orthorhombic SiS2 (space group Ibam) by r2SCAN+rVV10 → bulk modulus 17 GPa
Zn2InPN4 (space group Pmn21) by r2SCAN → volume per atom 12 Å³ per atom
GaAlO₃ (space group Pna2₁) by r2SCAN+rVV10 → min. optical phonon freq. (Γ point) 98 cm-1, highest Γ-point phonon frequency including LO–TO splitting 887 cm-1
MnFeGa2 (space group I4/mmm) by r2SCAN → total magnetic moment per atom 0.0 μB per atom